DFT results

nitrogen substituting for oxygen near the interface of amorphous HfO2 on amorphous InGaZn4O7, distance to interface 2 = 1.9 Å, in a-InGaZn4O7, nearest neighbors 1 × Ga, 1 × In, 2 × Zn / TASK (remark: one site in one model; one charge is only metastable; the glass itself may hold the carrier; includes a wider rearrangement of the stack; not converged with the cell's size; the same calculation in HSE06 missed its lab check) / defect level (+1/0) above EV of a-InGaZn4O7 -0.76 eV
defect complex of an oxygen vacancy and an added nitrogen atom near the a-Al2O3/a-InGaZn4O7 heterointerface, at a depth of 1.0 Å in amorphous InGaZn4O7 from interface 1 / HISS (remark: one site in one model; a metastable level in HSE06; includes a wider rearrangement of the stack; the same calculation in HSE06 missed its lab check) / defect level (+4/+3) above EV of a-InGaZn4O7 1.26 eV / defect level (+3/+2) above EV of a-InGaZn4O7 1.34 eV